Simulation summary

* amorphous AlN, P on Al's site, mean over sites, Fermi level at the valence band's top, against black P and fcc Al: r²SCAN (remark: the same calculation in HSE06 failed its lab check in oxides; a learned potential made the glass) defect formation energy E_f in the +2 charge state 0.92 eV, defect formation energy E_f in the +1 charge state 2.37 eV, defect formation energy E_f in the 0 charge state 3.19 eV, defect formation energy E_f in the -1 charge state 5.65 eV
* amorphous Al56Si44 oxide: r2SCAN+rVV10 (remark: a learned potential made the glass; this method failed its lab check; its conductivities tend to be low) Allen–Feldman thermal conductivity κ_AF at 300 K 1.09 W m⁻¹ K⁻¹, thermal diffusivity a (T = 300 K) 0.526 mm²/s
* amorphous Ca₁₅.₅B₁₅.₁Al₁₂.₅O₅₆.₉: r2SCAN+rVV10 (remark: a learned potential made the glass) dielectric constant (electronic part) 2.69, relative permittivity ε_r (static) 8.58
* amorphous germanium-tellurium-selenium (31 at.% Ge, 36 at.% Te and 33 at.% Se): r2SCAN with HSE06's shift (remark: a learned potential made the glass) index of refraction (n) for 1550 nm light 3.519
* amorphous ZrO₂, hydrogen interstitial (Hᵢ), ⟨…⟩ over sites: r²SCAN (remark: the same calculation in HSE06 failed its lab check; a learned potential made the glass) ε(+1/0) − E_v 3.68 eV, ε(0/-1) − E_v 2.38 eV, ε(+1/-1) − E_v 3.03 eV
* amorphous Y₂O₃, yttrium-site palladium (Pd(Y)), ⟨…⟩ over sites: HSE06 (remark: this method missed its lab check; a learned potential made the glass; often inside a band) vertical transition level (-2 → -3) relative to the valence band maximum 5.33 eV, -2 → -3 charge transition level below the conduction band bottom, atoms fixed in the relaxed structure of charge state -2 -0.13 eV
* amorphous Si62Y38 oxide: r2SCAN+rVV10 (remark: a learned potential made the glass; this method failed its lab check; its conductivities tend to be low) vibrational thermal conductivity at 100 K in the Allen–Feldman model 0.403 W m⁻¹ K⁻¹, vibrational thermal conductivity at 150 K in the Allen–Feldman model 0.537 W m⁻¹ K⁻¹, vibrational thermal conductivity at 200 K in the Allen–Feldman model 0.626 W m⁻¹ K⁻¹, vibrational thermal conductivity at 250 K in the Allen–Feldman model 0.689 W m⁻¹ K⁻¹, vibrational thermal conductivity at 400 K in the Allen–Feldman model 0.800 W m⁻¹ K⁻¹, vibrational thermal conductivity at 500 K in the Allen–Feldman model 0.840 W m⁻¹ K⁻¹
* amorphous Ge₅Sb₂Te₃: r2SCAN+rVV10 (remark: a learned potential made the glass) harmonic heat capacity at 500 K 0.248 J/(g K), harmonic heat capacity at 600 K 0.250 J/(g K)
* amorphous Si₂₆.₇Sr₆.₈Ti₂.₁O₆₄.₄: a learned potential specific mass 2.716 g cm⁻³, atom density 66.089 atoms/nm³, average cation CN 4.550
* a-B0.37Si0.37Al0.26O1.69: r2SCAN+rVV10 (remark: a learned potential made the glass) harmonic heat capacity at 100 K 0.291 J/(g K), harmonic heat capacity at 150 K 0.447 J/(g K), harmonic heat capacity at 200 K 0.582 J/(g K), harmonic heat capacity at 250 K 0.698 J/(g K), harmonic heat capacity at 300 K 0.796 J/(g K), harmonic heat capacity at 400 K 0.949 J/(g K)
* amorphous molybdenum-titanium-tungsten-boron (54 at.% Mo, 10 at.% Ti, 6 at.% W and 30 at.% B): r²SCAN (remark: a learned potential made the glass; not converged) Seebeck coefficient at 300 K -0.3 uV/K
* amorphous Hf64La36 oxynitride with 28% N: r2SCAN+rVV10 (remark: a learned potential made the glass) specific mass 8.31 g cm⁻³